{"compound": "AlAs", "method": "r2SCAN meta-GGA", "enthalpy of formation [eV per atom]": -0.6, "observed": "formation enthalpy = -116.32 kJ/mol, or -0.60279 eV/atom (298.15 K)"}
{"compound": "Li₃Co₂(PO₄)(P₂O₇)", "space_group": "P1, No. 1", "method": "r2SCAN+U", "enthalpy of formation [eV per atom]": -2.3}
{"compound": "anti-Ruddlesden–Popper Ba₄As₂O", "method": "r2SCAN+rVV10", "enthalpy of formation [eV per atom]": -1.8}
{"compound": "SrO₄", "space_group": "I4/mmm, No. 139", "method": "GGA-PBE", "enthalpy of formation [eV per atom]": -1.1}
{"compound": "K₃Mn₂CoP₃", "space_group": "Pmmn, No. 59", "method": "r2SCAN meta-GGA", "enthalpy of formation [eV per atom]": -0.6}
{"compound": "LiRhPtAl₄", "space_group": "P4/mmm, No. 123", "method": "GGA-PBE", "enthalpy of formation [eV per atom]": -0.8}
{"compound": "BeAlB", "space_group": "F4̄3m, No. 216", "method": "r2SCAN+rVV10", "enthalpy of formation [eV per atom]": -0.1}
{"compound": "Ba₂PtN₂", "space_group": "I4/mmm, No. 139", "method": "r2SCAN meta-GGA", "enthalpy of formation [eV per atom]": -0.7}
{"compound": "MgCd(CO3)2", "space_group": "P-31c", "method": "r2SCAN meta-GGA", "enthalpy of formation [eV per atom]": -1.9}
{"compound": "MgHg₃In₂", "space_group": "P6̄m2, No. 187", "method": "r2SCAN meta-GGA", "enthalpy of formation [eV per atom]": 0.0}
{"compound": "Li₅O(O₂)F", "space_group": "P3m1, No. 156", "method": "r2SCANh", "enthalpy of formation [eV per atom]": -2.0}
{"compound": "alpha-U", "method": "r2SCAN meta-GGA", "enthalpy of formation [eV per atom]": 0.0}
{"compound": "Rb₂O", "space_group": "Pnma, No. 62", "method": "r2SCAN meta-GGA", "enthalpy of formation [eV per atom]": -1.0, "observed": "Rb2O (Fm-3m): formation enthalpy = -339 kJ/mol (298 K)"}
{"compound": "CaB₄O₇", "space_group": "Pnma, No. 62", "method": "r2SCAN meta-GGA", "enthalpy of formation [eV per atom]": -2.8, "observed": "CaB4O7 (P21/c): formation enthalpy = -798.3 kcal/mol (298 K, crystalline)"}
{"compound": "W2NiB3", "space_group": "Cmcm", "method": "r2SCAN meta-GGA", "enthalpy of formation [eV per atom]": -0.3}
{"compound": "ScC₂O₄Br₃", "space_group": "C2/m, No. 12", "method": "r2SCAN meta-GGA", "enthalpy of formation [eV per atom]": -1.5}
{"compound": "Er₁₁Au₃", "space_group": "P2₁/m, No. 11", "method": "GGA-PBEsol", "enthalpy of formation [eV per atom]": -0.4}
{"compound": "FeMoO₄Br", "space_group": "P4/nmm, No. 129", "method": "r2SCAN+U+rVV10", "enthalpy of formation [eV per atom]": -1.6}
{"compound": "Al₂SiO₅", "space_group": "P2₁, No. 4", "method": "r2SCAN0", "enthalpy of formation [eV per atom]": -3.3, "observed": "Al2SiO5 (sillimanite, Pnma): formation enthalpy = -2587.8 kJ/mol, or -3.3525 eV/atom (298 K, adjusted within uncertainties for consistency among polymorphs, calorimetry and phase equilibria)"}
{"compound": "MgVO₂", "space_group": "R3̄m, No. 166", "method": "GGA-PBE", "enthalpy of formation [eV per atom]": -2.2}
{"compound": "FeRh₅", "space_group": "P3̄m1, No. 164", "method": "r2SCAN meta-GGA", "enthalpy of formation [eV per atom]": 0.0}
{"compound": "Na₂H₂F₃(HF₂)", "space_group": "P2, No. 3", "method": "HSE06 hybrid DFT", "enthalpy of formation [eV per atom]": -2.1}
{"compound": "Li₂PtTe", "space_group": "F4̄3m, No. 216", "method": "r2SCAN+rVV10", "enthalpy of formation [eV per atom]": -0.7}
{"compound": "TlMo₂F₇", "space_group": "I4/mmm, No. 139", "method": "r2SCAN meta-GGA", "enthalpy of formation [eV per atom]": -2.4}
{"compound": "NaBiMgIrO₆", "space_group": "R3, No. 146", "method": "r2SCAN meta-GGA", "enthalpy of formation [eV per atom]": -1.5}
{"compound": "Fe2CoNi", "space_group": "Fm-3m", "method": "r2SCAN meta-GGA", "enthalpy of formation [eV per atom]": -0.1}
{"compound": "YMn₂As₂", "space_group": "I4/mmm, No. 139", "method": "r2SCAN meta-GGA", "enthalpy of formation [eV per atom]": -0.8}
{"compound": "Mn₂ReTcO₆", "space_group": "R3, No. 146", "method": "r2SCAN meta-GGA", "enthalpy of formation [eV per atom]": -1.7}
{"compound": "MnNi₂Be", "space_group": "P4/mmm, No. 123", "method": "r2SCAN meta-GGA", "enthalpy of formation [eV per atom]": -0.4}
{"compound": "TiMn2Pt", "space_group": "F-43m", "method": "GGA-PBE", "enthalpy of formation [eV per atom]": -0.3}
{"compound": "LaPd₅Al₂", "space_group": "I4/mmm, No. 139", "method": "GGA-PBE", "enthalpy of formation [eV per atom]": -0.9}
{"compound": "KSi₂BS₆", "space_group": "C2, No. 5", "method": "r2SCAN meta-GGA", "enthalpy of formation [eV per atom]": -0.8}